LAK on r²SCAN geometries run on amorphous InGaZnO4 generated with a cooling rate of 270 K/ps, In atom (with a share of the trapped electrons; neighbours O at 2.15, 2.25, 2.31 and 2.47 Å; nearest metal In at 3.02 Å; 2.59 Å from the defect) at interstitial H (charge -1; as a hydroxyl; nearest metals Zn at 2.3 Å, In at 2.5 Å, In at 2.6 Å, In at 2.7 Å and In at 2.9 Å) (remark: such values missed their lab check, which had only other elements; a learned potential made the glass; metals trap two of the electrons, and in HSE06 such forms are almost never as stable as charge +1) finished: nuclear quadrupole interaction constant C_Q(¹¹⁵In) = -270 MHz, electric-field-gradient (EFG) asymmetry η = 0.44